DFT results

According to r²SCAN, Tl2BaO4 [Fd-3m] has a heat of formation of -1.39 eV/atom.
At the r2SCAN+rVV10 level, monoclinic Tl<sub>3</sub>Tb<sub>2</sub>YTe<sub>6</sub> [C2/m, No. 12] shows a volume of 34.1 Å³/atom.